Calculated properties

t-HfO2 (101) slab in vacuum (P42/nmc, 6 cation layers), indexed on a 3.6 × 3.6 × 5.2 Å cell, bare, doped with 1 Al for Hf and 1 F for O per 45 Å² cell, dopants in the outermost cation layer | r²SCAN on r²SCAN+rVV10 geometries (remark: the same calculation in r2SCAN+rVV10 missed its lab check; the doped film is only metastable; the doped film is only metastable with the dopants in the middle) | Al segregation energy with respect to the middle of the slab (negative values favor segregation): -1.042 eV per Al
isolated slab with 6 metal-atom layers built from bulk ferroelectric Pca21 ZrO2 in the (100) orientation, polar axis c, 1×2 cell, bare, doped with 1 Al for Zr and 1 interstitial H per 51 Å² cell, dopants in the outermost cation layer | PBEsol on r²SCAN+rVV10 geometries (remark: the same calculation in r2SCAN+rVV10 missed its lab check; the doped film is only metastable; the doped film is only metastable with the dopants in the middle) | Al segregation energy with respect to the middle of the slab (negative values favor segregation): -1.481 eV per Al